First-principles data

DFT-r2SCAN gives the WTa3(111) surface [Pm-3n] a γ_surf of 2.91 J/m2.
r2SCAN+rVV10 gives the Ca5P3(201) surface [Pnma] (remark: perhaps lowered by a distortion) a γ_surf of 0.93 J/m2.
DFT-r2SCAN predicts that the monoclinic Cr3Te4(001) surface has a γ_surf of 0.25 J/m2.
DFT-PBEsol predicts that the (010) surface of wolframite-type InVO4 [P2/c] has a γ_surf of 0.60 J/m2.
DFT-r2SCAN gives the Mn3TiSc2Si3(111) surface [Amm2] a γ_surf of 1.89 J/m2.
DFT-PBEsol predicts that the CoRe3(111) surface [Pm-3n] (spin polarization neglected) has a γ_surf of 3.28 J/m2.
r2SCAN+rVV10 gives the Ga5Cu3P2Se6(321) surface [I-43m] (remark: may be polar) a γ_surf of 0.92 J/m2.
DFT-r2SCAN predicts that the (001) surface of Fe3Ni4 [I4/mmm] has a γ_surf of 2.33 J/m2.
DFT-r2SCAN predicts that the Pd5Ni2Mg(113) surface [P4/mmm] has a γ_surf of 1.55 J/m2.
DFT-r2SCAN predicts that the brownmillerite-type Al2Ca2O5(010) surface has a γ_surf of 1.62 J/m2.
DFT-r2SCAN predicts that the RhInF6(02-21) surface [R-3] (remark: perhaps lowered by a distortion) has a γ_surf of 0.85 J/m2.
DFT-r2SCAN predicts that the Rb2CsAs(111) surface [Fm-3m] (remark: may be polar) has a γ_surf of 0.27 J/m2.